{"formula": "SiO* → O* + Si* on Mo(321)", "xc": "harmonic transition-state theory on optB88-vdW//rev-vdW-DF2", "remark": "the same calculation in rev-vdW-DF2 missed its lab check on barriers; the barrier may be too low, as DFT didn't follow the whole path", "log10 of the forward rate constant in s⁻¹ at 200 °C": 8.6, "log10 of the forward rate constant in s⁻¹ at 300 °C": 9.4, "log10 of the forward rate constant in s⁻¹ at 400 °C": 9.9, "base-10 logarithm of the per-site reverse rate constant in s⁻¹ at 300 °C and unit coverages": 5.6, "log₁₀ of the surface reaction probability per collision from the gas phase at 300 °C": 0.0}
{"formula": "the reaction ZnF* + H* → Zn* + HF* on Rh(111)", "xc": "harmonic transition-state theory on optB88-vdW//rev-vdW-DF2", "remark": "the same calculation in rev-vdW-DF2 missed its lab check on barriers; the saddle is only one stage's, and another may be higher; DFT didn't follow the whole path", "200 °C forward rate constant per site at unit coverages, log10(k/s⁻¹)": 3.5, "300 °C forward rate constant per site at unit coverages, log10(k/s⁻¹)": 5.1, "400 °C forward rate constant per site at unit coverages, log10(k/s⁻¹)": 6.3, "base-10 logarithm of the per-site reverse rate constant in s⁻¹ at 300 °C and unit coverages": 11.3}
{"formula": "reaction Mo(Cp)* → Mo* + (Cp)* on Mo/N-terminated β-Mo2N(001)", "xc": "harmonic transition-state theory on RPBE//rev-vdW-DF2", "remark": "no saddle, and the path may rise further", "log10 of the forward rate constant in s⁻¹ at 200 °C": -3.6, "log10 of the forward rate constant in s⁻¹ at 300 °C": -0.7, "log10 of the forward rate constant in s⁻¹ at 400 °C": 1.3, "base-10 logarithm of the per-site reverse rate constant in s⁻¹ at 300 °C and unit coverages": 13.1}
{"formula": "reaction Ru(CH2CHCH2)2(cod)* → Ru(CH2CHCH2)2* + cod* on Ru(0001)", "case": "cod: 1,5-cyclooctadiene", "xc": "harmonic transition-state theory on RPBE//rev-vdW-DF2", "remark": "it probably has a faster way to split; only an estimate, as no saddle converged; the reactant is unbound in this method, so this means little", "log10 of the forward rate constant in s⁻¹ at 200 °C": -2.8, "log10 of the forward rate constant in s⁻¹ at 300 °C": 0.3, "log10 of the forward rate constant in s⁻¹ at 400 °C": 2.4}
{"formula": "C₂H₂(a) → CHC(a) + H(a) on TiN(100)-N/Ti", "xc": "harmonic transition-state theory on rev-vdW-DF2", "remark": "this method missed its lab check on barriers", "log10 of the forward rate constant in s⁻¹ at 200 °C": 4.5, "log10 of the forward rate constant in s⁻¹ at 300 °C": 6.2, "log10 of the forward rate constant in s⁻¹ at 400 °C": 7.5, "base-10 logarithm of the per-site reverse rate constant in s⁻¹ at 300 °C and unit coverages": 7.7, "log₁₀ of the surface reaction probability per collision from the gas phase at 300 °C": -4.8}
{"formula": "surface reaction CH₃I_ads → CH₃_ads + I_ads on single-crystal Ir(111)", "xc": "harmonic transition-state theory on rev-vdW-DF2", "remark": "this method missed its lab check on barriers", "log10 of the forward rate constant in s⁻¹ at 200 °C": 7.9, "log10 of the forward rate constant in s⁻¹ at 300 °C": 8.7, "log10 of the forward rate constant in s⁻¹ at 400 °C": 9.3, "base-10 logarithm of the per-site reverse rate constant in s⁻¹ at 300 °C and unit coverages": -3.2, "log₁₀ of the surface reaction probability per collision from the gas phase at 300 °C": 0.0}
{"formula": "reaction SiH2OCH(CH2N(CH3)2)(CH3)* → dmap* + SiH2* on Ni/Si-terminated NiSi(010) (axes b < a < c)", "case": "dmap: 1-dimethylamino-2-propoxide", "xc": "harmonic transition-state theory on rev-vdW-DF2", "remark": "this method missed its lab check on barriers", "log10 of the forward rate constant in s⁻¹ at 200 °C": 12.5, "log10 of the forward rate constant in s⁻¹ at 300 °C": 12.6, "log10 of the forward rate constant in s⁻¹ at 400 °C": 12.6, "base-10 logarithm of the per-site reverse rate constant in s⁻¹ at 300 °C and unit coverages": 6.2}
{"formula": "surface reaction CH₃CHO_ads → CH₂CHO_ads + H_ads on single-crystal Cu(111)", "xc": "harmonic transition-state theory on r2SCAN+rVV10//rev-vdW-DF2", "remark": "the same calculation in rev-vdW-DF2 missed its lab check on barriers", "log10 of the forward rate constant in s⁻¹ at 200 °C": 5.0, "log10 of the forward rate constant in s⁻¹ at 300 °C": 6.1, "log10 of the forward rate constant in s⁻¹ at 400 °C": 6.9, "base-10 logarithm of the per-site reverse rate constant in s⁻¹ at 300 °C and unit coverages": 5.4, "log₁₀ of the surface reaction probability per collision from the gas phase at 300 °C": -5.4}
{"formula": "CH₃CH(ads) → CH₃C(ads) + H(ads) on Si-terminated Mo₅Si₃(110)", "xc": "harmonic transition-state theory on r2SCAN+rVV10//rev-vdW-DF2", "remark": "the same calculation in rev-vdW-DF2 missed its lab check on barriers", "log10 of the forward rate constant in s⁻¹ at 200 °C": 8.0, "log10 of the forward rate constant in s⁻¹ at 300 °C": 8.9, "log10 of the forward rate constant in s⁻¹ at 400 °C": 9.5, "base-10 logarithm of the per-site reverse rate constant in s⁻¹ at 300 °C and unit coverages": 4.8}
{"formula": "reaction H2* → 2 H* on Al-terminated θ-CuAl2(001) precovered with 8.2 CH3 per nm²", "case": "1.46 nm² cell", "xc": "harmonic transition-state theory on r2SCAN+rVV10//rev-vdW-DF2", "remark": "the same calculation in rev-vdW-DF2 missed its lab check on clean surfaces' barriers; the surface itself rearranges", "log10 of the forward rate constant in s⁻¹ at 200 °C": 0.9, "log10 of the forward rate constant in s⁻¹ at 300 °C": 2.4, "log10 of the forward rate constant in s⁻¹ at 400 °C": 3.5, "base-10 logarithm of the per-site reverse rate constant in s⁻¹ at 300 °C and unit coverages": 3.2, "log10 of the reactive sticking coefficient at 300 °C, neglecting site blocking by the layer": -9.3}
{"formula": "the reaction cyclo[C(CH3)(SiI2)CHCHCHCH]* → (MeCp)* + SiI2* on Si-terminated PtSi(011) (axes b < a < c)", "xc": "harmonic transition-state theory on optB88-vdW//rev-vdW-DF2", "remark": "the same calculation in rev-vdW-DF2 missed its lab check on barriers", "log10 of the forward rate constant in s⁻¹ at 200 °C": -0.3, "log10 of the forward rate constant in s⁻¹ at 300 °C": 2.2, "log10 of the forward rate constant in s⁻¹ at 400 °C": 3.9, "base-10 logarithm of the per-site reverse rate constant in s⁻¹ at 300 °C and unit coverages": 4.0}
{"formula": "CHCHN(a) → CCHN(a) + H(a) on NiAl(110)-Al/Ni", "xc": "harmonic transition-state theory on optB88-vdW//rev-vdW-DF2", "remark": "the same calculation in rev-vdW-DF2 missed its lab check on barriers", "log10 of the forward rate constant in s⁻¹ at 200 °C": 3.1, "log10 of the forward rate constant in s⁻¹ at 300 °C": 4.9, "log10 of the forward rate constant in s⁻¹ at 400 °C": 6.1, "base-10 logarithm of the per-site reverse rate constant in s⁻¹ at 300 °C and unit coverages": 8.5}